Computed values

Calculations on tetragonal In2O3 [P-4m2] with DFT (r2SCAN) yield a minimum optical phonon frequency ω_min at the Γ point (imaginary modes negative) of -105.3 cm-1.

With rVV10, we obtain for MgCdPb2O4 [I4mm] (+0.8% biaxial strain in the (001) plane) an average volume per atom of 18.4 Å³/atom.

With vdW-DF-C09, we obtain for hexagonal LiScO2 [P63/mmc] a mh* (harmonic average over directions) of 1.127 m_e.

With DFT-PBE, we obtain for Co2PdNi [Pmmm] a minimum optical phonon frequency ω_min at the Γ point (imaginary modes negative) of 118.8 cm-1.

Calculations on monoclinic Ge3Si7 [Cm] ([100] axis strained uniaxially by +2.4%) with DFT-PBE yield a lattice constant a of 20.90 Å, a unit cell dimension b of 3.925 Å, a cell parameter along the c axis of 5.519 Å, a D_calc of 3.164 g/cm3, a ⟨dNN⟩ of 2.400 Å and a d_min(Si–first shell) of 2.381 Å.

Calculations on inverse perovskite Sr3SnO ([110] axis strained uniaxially by -1%) with DFT-PBE yield an energy relative to the unstrained structure of 0.750 meV per atom and an axial stress under uniaxial loading (tensile positive) of -0.843 GPa.

Calculations on monoclinic Ti3VSi4 [Pm] (under 10 GPa) with DFT-PBEsol yield an electronic DOS in a window of about ±0.2 eV centered on the Fermi energy of 0.502 states/eV per atom.

With BLYP, we obtain for spinel Si3N4 ((110) biaxial strain, ε = -1.6%) (remark: doubtful) a mh* (harmonic average over directions) of 0.697 m_e.

Calculations on wurtzite ZnSe with CHGNet 0.3.0 (machine-learned potential) yield a bulk modulus of 46 GPa. As measured, ZnSe (F-43m) has a bulk modulus of 61.8 GPa.

With DFT-PBEsol, we obtain for orthorhombic Pd5AuSn2 [Amm2] (under 8 GPa) an average volume per atom of 15.4 Å³/atom.

Calculations on monoclinic YInAlN3 [C2/m] with HSE06@PBE yield a calculated minimum direct energy gap of 2.922 eV.

With DFT-PBE, we obtain for monoclinic AuIn4 [C2/m] (under biaxial strain of +2% in the (100) plane, other dimensions fixed) a calculated VBM–CBM gap of 0.00 eV.

Calculations on rhombohedral Pb2ZrTiO6 [R3m] ((0001) biaxial strain, ε = +0.5%) with mBJ yield an electron effective mass m* of 1.95 m_e.

With DFT (r2SCAN), we obtain for hexagonal TiWGe [P-62m] (under 6 GPa) a lattice constant a of 6.973 Å, a cell parameter along the c axis of 3.262 Å, a D_calc of 11.04 g/cm3, a ⟨dNN⟩ of 2.573 Å, a d_min(W–first shell) of 2.475 Å and a longest W bond length in the first coordination shell of 2.587 Å.

With rigid-ion Morse (force field), we obtain for monoclinic GeSi3O8 [C2] an average volume per atom of 14.5 Å³/atom.

With DFT-PBEsol, we obtain for orthorhombic AuCuGa4 [Pmn21] an E_f of -0.14 eV per atom.